Q: What does DFT (PBEsol) give for monoclinic InGa$_{2}$AlAsSb$_{3}$ [Cm, monoclinic] (remark: doubtful: the gap is so narrow that the bands may be inverted)?
A: The average electron effective mass is 0.02 m_e.

Task: estimate the DFT-LDA result for rhombohedral CdY$_{2}$PbO$_{6}$ [R3, rhombohedral].
Answer: average electron effective mass 0.43 m_e

Q: What does DFT (PBEsol) give for rhombohedral ScZn$_{2}$SbO$_{6}$ [R3, rhombohedral]?
A: The average electron effective mass is 0.32 m_e.

Q: What does r2SCAN+rVV10 give for hexagonal In$_{2}$GaAlO$_{6}$ [P$\bar{6}$m2, hexagonal]?
A: The average electron effective mass is 0.26 m_e.

Q: What does r2SCAN meta-GGA give for monoclinic AgAl$_{2}$O$_{3}$Br [Cm, monoclinic]?
A: The average electron effective mass is 0.35 m_e.

Q: What does SCAN+rVV10 give for tetragonal Cs$_{2}$TeI$_{4}$ [I4/mmm, tetragonal]?
A: The average electron effective mass is 0.51 m_e.

Q: What does rMGGAC give for orthorhombic Ba$_{2}$CdSb$_{2}$ [Cmc2$_{1}$, orthorhombic]?
A: The average electron effective mass is 0.36 m_e.

Q: What does DFT-LDA give for orthorhombic MgSc$_{2}$O$_{4}$ [Cmcm, orthorhombic]?
A: The average electron effective mass is 1.13 m_e.

Q: What does DFT (PBEsol) give for monoclinic LiTa$_{3}$O$_{8}$ [Cm, monoclinic] (remark: doubtful)?
A: The average electron effective mass is 1.93 m_e.

Task: estimate the r2SCAN+D4+SOC result for Sr4CdHgAs4 [Cm].
Answer: average electron effective mass 0.11 m_e

Task: estimate the r2SCAN+D3(BJ) result for hexagonal Ca$_{3}$SrTa$_{2}$O$_{9}$ [P6$_{3}$/m, hexagonal].
Answer: average electron effective mass 2.02 m_e

Q: What does mTASK give for cubic KTl$_{2}$AlF$_{6}$ [Fm$\bar{3}$m, cubic]?
A: The average electron effective mass is 0.64 m_e.